At the PET-OMat-S (machine-learned potential) level, HfNiSi$_4$Ti$_2$ (No. 6) shows a G$_{Hill}$ of 47.76 GPa, a Young's modulus (Voigt–Reuss–Hill average) of 125.9 GPa, a maximum zone-centre phonon frequency ω$_{max}$ of the modelled cell of 455.4 cm⁻¹, a formation energy referenced to the Pm phases of Ti$_3$NiSi$_4$ and Hf$_3$NiSi$_4$ of 30.25 meV/atom, a Poisson's ratio (Voigt–Reuss–Hill average) of 0.318 and a v$_L$ (polycrystal) of 5.453 km/s.

According to PET-OMAD-S (machine-learned potential), CGe$_2$Si$_2$Sn (No. 119) has a G$_{Hill}$ of 31.16 GPa, a Young's modulus (Voigt–Reuss–Hill average) of 83.83 GPa, an elastic stiffness constant C$_{11}$ of 117.2 GPa, an elastic stiffness constant C$_{12}$ of 77.26 GPa, an elastic stiffness constant C$_{13}$ of 73.45 GPa and an elastic stiffness constant C$_{33}$ of 128.7 GPa.

According to SevenNet-0+D3(BJ) (machine-learned potential), InGaSSe (R3m) has a G$_{Hill}$ of 12.21 GPa, a Young's modulus (Voigt–Reuss–Hill average) of 32.20 GPa, an elastic stiffness constant C$_{11}$ of 71.50 GPa, an elastic stiffness constant C$_{12}$ of 29.69 GPa, an elastic stiffness constant C$_{13}$ of 11.85 GPa and an elastic stiffness constant C$_{33}$ of 37.64 GPa.

At the r²SCAN level, h-O$_3$W (No. 191) shows a G$_{Hill}$ of 122.9 GPa, a Young's modulus (Voigt–Reuss–Hill average) of 304.4 GPa, an elastic stiffness constant C$_{11}$ of 406.1 GPa, an elastic stiffness constant C$_{12}$ of 96.14 GPa, an elastic stiffness constant C$_{13}$ of 35.64 GPa and an elastic stiffness constant C$_{33}$ of 613.7 GPa.

At the PET-OMat-S+D3(BJ) (machine-learned potential) level, CdI2-type HfSe$_2$ shows a G$_{Hill}$ of 28.67 GPa, a Young's modulus (Voigt–Reuss–Hill average) of 69.32 GPa, an elastic stiffness constant C$_{11}$ of 123.2 GPa, an elastic stiffness constant C$_{12}$ of 27.46 GPa, an elastic stiffness constant C$_{13}$ of 11.41 GPa and an elastic stiffness constant C$_{33}$ of 49.68 GPa.

At the PET-OMat-S (machine-learned potential) level, Hf2Zr2Nb2C3N3 (Pm) shows a G$_{Hill}$ of 149.7 GPa, a Young's modulus (Voigt–Reuss–Hill average) of 373.8 GPa, a maximum zone-centre phonon frequency ω$_{max}$ of the modelled cell of 631.9 cm⁻¹ and a formation energy referenced to the Pm phases of Hf$_4$Nb$_2$C$_3$N$_3$ and Zr$_4$Nb$_2$C$_3$N$_3$ of 1.358 meV/atom.

At the SevenNet-l3i5 (machine-learned potential) level, Al$_6$O$_{13}$Sr$_4$ (No. 217) shows a G$_{Hill}$ of 30.22 GPa, a Young's modulus (Voigt–Reuss–Hill average) of 81.02 GPa, an elastic stiffness constant C$_{11}$ of 123.0 GPa, an elastic stiffness constant C$_{12}$ of 65.47 GPa, an elastic stiffness constant C$_{44}$ of 31.22 GPa and a maximum zone-centre phonon frequency ω$_{max}$ of the modelled cell of 859.1 cm⁻¹.

At the MACE-MPA-0 (machine-learned potential) level, NiP$_4$Pb$_3$ (No. 121) shows a G$_{Hill}$ of 5.74 GPa, a Young's modulus (Voigt–Reuss–Hill average) of 16.61 GPa, an elastic stiffness constant C$_{11}$ of 55.38 GPa, an elastic stiffness constant C$_{12}$ of 49.84 GPa, an elastic stiffness constant C$_{13}$ of 47.49 GPa and an elastic stiffness constant C$_{33}$ of 60.27 GPa.